DFT results

We ran r²SCAN molecular dynamics on the recoil ejection of H from the surface of bare p(2×2) buckled-dimer (100) surface of silicon modified by adding 5.1 HCl per square nanometer (kick along the outward normal to the H atom, which has 1 H-Si bond to the surface and lies 0.81 Å below the highest atom, 1.18 nm² cell at 0 K, one trajectory after a recoil of 3.906 eV) and found that its kinetic energy of the H along the normal (at 83.64 fs) is 0.12 eV.